AM05 run on GeRb2S3 (space group C2/m), +4.5% biaxial strain in the (001) plane finished: energy relative to the unstrained cell = 10.40 meV/atom, mean in-plane stress, positive in tension = 1.019 GPa
DFT-PBEsol run on O7Sc2SiTi (space group Cm), +1% uniaxial strain along [100], other dimensions held finished: energy relative to the unstrained cell = 0.908 meV/atom, uniaxial stress, positive in tension = 2.800 GPa
DFT-r2SCAN run on SiO2 (space group P6222), +0.5% uniaxial strain along [1-100] finished: energy relative to the unstrained cell = 0.102 meV/atom, uniaxial stress, positive in tension = 0.660 GPa
PET-OMat-S (machine-learned potential) run on Ge2HfSi2Ti (space group F222), -2% uniaxial strain along [100] finished: energy relative to the unstrained cell = 4.830 meV/atom, uniaxial stress, positive in tension = -4.909 GPa
Stillinger-Weber (force field) run on CdHgS4Zn2 (space group P3m1), +3% biaxial strain in the (0001) plane, other dimensions held finished: energy relative to the unstrained cell = 23.10 meV/atom, mean in-plane stress, positive in tension = 5.245 GPa
PET-OMAD-S (machine-learned potential) run on MoTaTiW (space group Cmm2), +1.6% biaxial strain in the (010) plane finished: energy relative to the unstrained cell = 5.738 meV/atom, mean in-plane stress, positive in tension = 3.495 GPa
PW91 run on BiNa6P (space group R-3m), +3.6% biaxial strain in the (0001) plane finished: energy relative to the unstrained cell = 10.50 meV/atom, mean in-plane stress, positive in tension = 1.684 GPa
MACE-MPA-0 (machine-learned potential) run on Co4GeSi3 (space group R3), -1% uniaxial strain along [1-100] finished: energy relative to the unstrained cell = 1.113 meV/atom, uniaxial stress, positive in tension = -3.216 GPa